- otherwise H-terminated Si(110), band of the Si-H stretch of SiH bonded to three Si (3 modes per cell) at the reacting site after the step SiH2Cl2(g) → SiHCl2* + H* (at two bonded surface atoms (bare Si and bare Si)), cell area 1.3 nm²: r²SCAN+rVV10 (remark: not checked against measurements; the product may have lower forms) infrared intensity (per cell, field normal to the surface) 16 km/mol
- low-cristobalite SiO$_{2}$(101) (single-silanol coverage: 4.9 nm⁻²), band of the bend of OH bonded to Si (mixed with the Si-O stretch of OH bonded to Si; motion of the slab's own bonds; 5 modes per cell) at the reacting site after the step Hf-O-H* + ZrCl4 → Hf-O-ZrCl3* + HCl (earlier: HfCl4 binds at O-H and loses Cl as HCl, then H2O replaces the grafted group's Cl with OH, releasing HCl (three times)), cell area 1.6 nm²: rev-vdW-DF2 (remark: not checked against measurements; the product may have lower forms) infrared intensity (per cell, field normal to the surface) 320 km/mol
- pristine Ru(0001) slab, band of the symmetric Ru-Si stretch of Si bonded to three Ru (one mode per cell) at the reacting site after the step SiH2Cl* → SiH2* + Cl* (earlier: SiH2Cl2 dissociates at its bond to Cl), cell area 1.0 nm²: rev-vdW-DF2 (remark: not checked against measurements; two H had left the Si atom beforehand, which the equation doesn't show; the product may have lower forms) infrared intensity (per cell, field normal to the surface) 0.1 km/mol
- β-Si3N4(0001) with 6.0 NH2 and 6.0 NH per nm², band of the antisymmetric N-H stretch of weakly hydrogen-bonded NH2 bonded to Si (3 modes per cell) at the reacting site before the step N-H* + Mo(NtBu)2(NMe2)2 → N-Mo(NtBu)2(NMe2)* + HNMe2, 1.5 nm² cell: rev-vdW-DF2 (remark: not checked against measurements) infrared intensity (per cell, field normal to the surface) 11 km/mol
- amorphous HfO$_{2}$ surface model (OH coverage = 6.7 nm⁻²), band of the bend of OH bonded to two Hf (mixed with the symmetric Hf-O stretch of OH bonded to two Hf; the 6th highest in wavenumber of 6 such; 2 modes per cell), cell area 1.2 nm²: PBEsol (remark: not checked against measurements; one small patch, and a learned potential made the glass; less sure, as it couples to atoms that were held) infrared intensity (per cell, field normal to the surface) 11 km/mol